Simulation summary

Formula; Symmetry; System; Theory; Remark; Result
SiO2(101) surface (α-cristobalite) bearing 4.9 OH/nm² as single silanols; -; "reaction O-Si(nPr)(OMe)2* + H2O → O-Si(nPr)(OH)(OMe)* + MeOH (co-reactant's ligand exchange; following O-H* + Si(nPr)(OMe)3 → O-Si(nPr)(OMe)2* + MeOH; the grafted Si is bonded to one O of the surface), surface cell area 1.63 nm²"; transition-state theory on ωB97M-V//r²SCAN+rVV10; "r2SCAN+rVV10 missed its lab check on barriers; a higher saddle may lie on the way"; "log10 of the rate in s⁻¹ per unoccupied site for gas-phase reactant at 1 Torr crossing the barrier at 100 °C -10.0; log10 of the rate in s⁻¹ per unoccupied site for gas-phase reactant at 1 Torr crossing the barrier at 200 °C -7.8; log10 of the rate in s⁻¹ per unoccupied site for gas-phase reactant at 1 Torr crossing the barrier at 300 °C -6.3; log10 of the rate in s⁻¹ per unoccupied site for gas-phase reactant at 1 Torr crossing the barrier at 400 °C -5.3; lg(k/s⁻¹), adsorbed state → TS, at 100 °C -6.7; lg(k/s⁻¹), adsorbed state → TS, at 200 °C -2.9"
Mo; Im-3m, No. 229; off-center H on the Mo site; RPBE; not checked against measurements; formation energy above that of the most favorable H site 1.77 eV
Mo((CH3)3CN)2(CH3NCH2)(N(CH3)2) adsorbed on Si-terminated tetragonal MoSi2(112); -; -; r²SCAN+rVV10//rev-vdW-DF2; the same calculation in rev-vdW-DF2 missed its lab check; E_form using solid Mo and CH4, NH3 and H2 gases as references 9.12 eV
H-covered Si(100)-p(2×1) with all dimers doubly occupied (one H per dimer Si); -; Cl atom (bonded to Si of the surface) of reacted SnCl4 (split into Cl3Sn (on Si) and Cl (on Si)), surface concentration Γ = 0.85 nm⁻²; PBEsol ΔSCF on r²SCAN+rVV10 geometries; "its lab check passed, but had no case like this; other products may be lower"; Cl 2p3/2 core ionization energy (relative to the vacuum level of the surface with no adsorbate, calibrated using one experimental peak) 203.77 eV